tetragonal CsK8Br (P4/nmm) by optB86b-vdW -> mass density 1.32 g/cm3, signed distance to the hull of all other phases (positive above) 17 meV/atom, electronic density of states at the Fermi level N(EF) 0.64 per eV per atom
triclinic Cs3SrBiZrTe3 (P-1) by r²SCAN -> mass density 4.45 g/cm3, signed distance to the hull of all other phases (positive above) 102 meV/atom, cohesive energy 3.24 eV per atom
tetragonal V2MoSe (P4/nmm) by r²SCAN -> mass density 7.09 g/cm3, signed distance to the hull of all other phases (positive above) 228 meV/atom, cohesive energy 4.74 eV per atom, electronic density of states at the Fermi level N(EF) 0.71 per eV per atom
orthorhombic ScAl2N3 (Cmc21) by r²SCAN -> mass density 3.39 g/cm3, signed distance to the hull of all other phases (positive above) 119 meV/atom, cohesive energy 5.96 eV per atom
hexagonal Ti2VMoC4 (P63/mmc) by r²SCAN -> mass density 6.17 g/cm3, signed distance to the hull of all other phases (positive above) 28 meV/atom, cohesive energy 6.96 eV per atom, electronic density of states at the Fermi level N(EF) 0.33 per eV per atom
double perovskite La2MgGeO6 by r²SCAN -> mass density 6.66 g/cm3, signed distance to the hull of all other phases (positive above) -22 meV/atom, cohesive energy 6.17 eV per atom
orthorhombic BiSc5Se4 (Immm) by r²SCAN -> mass density 5.73 g/cm3, signed distance to the hull of all other phases (positive above) 63 meV/atom, cohesive energy 4.83 eV per atom, electronic density of states at the Fermi level N(EF) 0.58 per eV per atom
triclinic NaDyF4 (P1) by r²SCAN -> mass density 6.07 g/cm3, signed distance to the hull of all other phases (positive above) -38 meV/atom
K2BiVO6 (P212121) by r²SCAN -> mass density 4.26 g/cm3, signed distance to the hull of all other phases (positive above) 42 meV/atom, cohesive energy 4.46 eV per atom
tetragonal ZnBeTe2 (I-42d) by r2SCAN+rVV10 -> mass density 5.46 g/cm3, signed distance to the hull of all other phases (positive above) 6 meV/atom, cohesive energy 3.14 eV per atom
rhombohedral Ge2SbTe2 (R3m) by r2SCAN+rVV10 -> mass density 6.19 g/cm3, signed distance to the hull of all other phases (positive above) 47 meV/atom, cohesive energy 3.22 eV per atom
Sr3SnI2 (Immm) by r2SCAN+rVV10 -> mass density 4.42 g/cm3, signed distance to the hull of all other phases (positive above) 14 meV/atom, cohesive energy 3.38 eV per atom